First-principles data

compound & functional & remark & reaction energy from total electronic energies [eV] & reaction free energy ΔG(T = 200 °C, p$_{i}$ = 1 bar for each gas) [eV] & reaction free energy ΔG(T = 300 °C, p$_{i}$ = 1 bar for each gas) [eV] & reaction free energy ΔG(T = 400 °C, p$_{i}$ = 1 bar for each gas) [eV] \\
\hline
reaction MoCp(CO)2(NO)(g) + 11 N2O(g) → Mo(s) + 7 CO2(g) + 5/2 H2(g) + 23/2 N2(g) & r²SCAN+rVV10//rev-vdW-DF2 & this method missed its lab check, putting depositions too far uphill & -28.04 & -34.85 & -36.07 & -37.33 \\